Simulation summary

| formula | symmetry | case | functional | remark | result |
|---|---|---|---|---|---|
| Zn2AsBr | R3m | - | PET-OMAD-S+D3(BJ) (machine-learned potential) | - | elastic tensor component C44 8.90 GPa |
| W4SSe7 | Cm | ultrathin sheet, 1L | rev-vdW-DF2 | doubtful | conduction band minimum below the vacuum level 3.70 eV |